At the rev-vdW-DF2 level, the bilayer of WSSe (Se-W-S from the bottom) over WSSe (S-W-Se from the bottom) along the sliding path from AbA BcB to AbA CaC (under -2% biaxial strain, stacking listed bottom to top, anions in uppercase) (remark: the same calculation in r2SCAN+rVV10 missed its lab check; sensitive to the choice of valence shells) shows a width of a shear domain wall (Frenkel-Kontorova model) of 4.74 nm.